MACE-MPA-0 (machine-learned potential) run on MnFeCoNi (#10), -0.75% biaxial strain in the (001) plane finished: energy relative to the unstrained cell = 1.243 meV/atom, mean in-plane stress, positive in tension = -2.430 GPa
DFT-PBE run on CoNi₃Si₈ (#221), -0.5% biaxial strain in the (001) plane finished: energy relative to the unstrained cell = 0.497 meV/atom, mean in-plane stress, positive in tension = -1.073 GPa